Simulation summary

1. mercury magnesium zinc sulfide (Hg2Mg3ZnS6) (space group Cm): PBEsol bulk modulus K 61 GPa